Simulation summary

NaErS₂(0001) [R3̄m]/AgCd₂GaS₄(010) [Pmn2₁] | r2SCAN+rVV10 | W_sep 0.649 J m⁻² | shortest nearest-neighbour distance across the interface 2.73 Å | interfacial dipole energy -3.14 eV
I-42d AgInS2(101) on P2/c ScTaO4(010) | r2SCAN+rVV10 | W_sep 0.562 J m⁻² | shortest nearest-neighbour distance across the interface 2.15 Å | interfacial dipole energy 0.650 eV
NiS(101̄1) [R3m]/Bi(011̄2) [R3̄m] | r2SCAN+rVV10 | W_sep 0.486 J m⁻² | shortest nearest-neighbour distance across the interface 2.70 Å | CPD 1.44 eV
BaCu₂O₂(112) [I4₁/amd]/La₄O₄Se₃(100) [Amm2] | r2SCAN+rVV10 | W_sep 0.976 J m⁻² | shortest nearest-neighbour distance across the interface 2.21 Å | interfacial dipole energy 0.874 eV
Si₃N₄(101̄0) [P6₃/m]/SrHBr(001) [P4/nmm] | r2SCAN+rVV10 | W_sep 0.471 J m⁻² | shortest nearest-neighbour distance across the interface 2.40 Å | interfacial dipole energy 0.660 eV
Pm-3m ScRh3(100) on R-3m Ba3Nb2O8(01-12) | r2SCAN+rVV10 (remark: this method failed a lab check: work of separation) | W_sep 1.19 J m⁻²
Bi₂Te₂S(0001) [R3̄m]/MoSe₂(0001) [P6₃/mmc] | r2SCAN+rVV10 | W_sep 0.264 J m⁻² | shortest nearest-neighbour distance across the interface 3.67 Å | interfacial dipole energy -0.0140 eV
Fm-3m Ag(110) on C2/m AlWO4(20-1) | r2SCAN+rVV10 (remark: this method failed a lab check: work of separation) | W_sep 0.880 J m⁻²
VS₄(111̄) [C2/c]/CdTe(111)B [F4̄3m] | r2SCAN+rVV10 | W_sep 0.267 J m⁻² | shortest nearest-neighbour distance across the interface 2.66 Å | interfacial dipole energy -0.891 eV
film of Ni(111) on lithium niobate-structured LiNbO₃(112̄0) | r2SCAN+rVV10 (remark: this method failed a lab check: a work of adhesion's change between two substrates) | W_sep 1.34 J m⁻² | work of adhesion (limited to the metal's work of cohesion) 1.34 J m⁻² | angle of contact 117 °
Fm-3m LaP(100) on Ibam SiS2(010) | r2SCAN+rVV10 | W_sep 0.275 J m⁻² | shortest nearest-neighbour distance across the interface 3.28 Å | interfacial dipole energy 0.0991 eV
MgGeAs₂(100) [I4̄2d]/Ba₂ZnO₃(001) [C2/c] | r2SCAN+rVV10 | W_sep 1.43 J m⁻² | shortest nearest-neighbour distance across the interface 1.84 Å | interfacial dipole energy 2.12 eV
HgI₂(001) [P4₂/nmc]/Cu₂O(111) [Pn3̄m] | r2SCAN+rVV10 | W_sep 0.574 J m⁻² | shortest nearest-neighbour distance across the interface 2.25 Å | interfacial dipole energy -0.334 eV
K₂O(110) [Fm3̄m]/ZnTe(110) [F4̄3m] | r2SCAN+rVV10 | W_sep 1.13 J m⁻² | shortest nearest-neighbour distance across the interface 1.90 Å | interfacial dipole energy -3.44 eV
In(110) [I4/mmm]/ZrRu(110) [Pm3̄m], coincidence cell 2 | r2SCAN+rVV10 | W_sep 2.58 J m⁻² | shortest nearest-neighbour distance across the interface 2.73 Å | CPD -0.180 eV
Dy₂O₃(110) [Ia3̄]/Pr₂O₂S(0001) [P3̄m1] | r2SCAN+rVV10 | W_sep 1.22 J m⁻² | shortest nearest-neighbour distance across the interface 2.16 Å | interfacial dipole energy -0.902 eV
SrS₂(001) [I4/mcm]/Th₃P₄(100) [I4̄3d] | r2SCAN+rVV10 | W_sep 1.91 J m⁻² | shortest nearest-neighbour distance across the interface 2.71 Å | interfacial dipole energy 2.46 eV
TiC(100) [Fm3̄m]/Ti₂InN(0001) [P6₃/mmc] | r2SCAN+rVV10 | W_sep 4.15 J m⁻² | shortest nearest-neighbour distance across the interface 2.16 Å | CPD -0.262 eV
Fm-3m Cu(111) on P6322 BaAl2O4(0001) | r2SCAN+rVV10 (remark: this method failed a lab check: work of separation) | W_sep 1.17 J m⁻²
Ti₃O(101̄1) [P3̄1c]/CsBr(110) [Pm3̄m], coincidence cell 2 | r2SCAN+rVV10 (remark: this method failed a lab check: work of separation) | W_sep 0.528 J m⁻²
Pnma ZrPtGe(001) on I41/amd YSi2(001), fit 2 | r2SCAN+rVV10 | W_sep 3.49 J m⁻² | shortest nearest-neighbour distance across the interface 2.31 Å | CPD 0.240 eV
P21/m ZrSe3(001) on Ia-3 Gd2O3(110) | r2SCAN+rVV10 | W_sep 0.474 J m⁻² | shortest nearest-neighbour distance across the interface 3.06 Å | interfacial dipole energy 0.364 eV
HfO₂(101) [P4₂/nmc]/InSe(0001) [P6̄m2] | r2SCAN+rVV10 | W_sep 0.355 J m⁻² | shortest nearest-neighbour distance across the interface 3.09 Å | interfacial dipole energy 0.345 eV
ZnS(110) [F4̄3m]/AgCl(110) [Fm3̄m], coincidence cell 4 | r2SCAN+rVV10 | W_sep 0.686 J m⁻² | shortest nearest-neighbour distance across the interface 2.31 Å | interfacial dipole energy -0.714 eV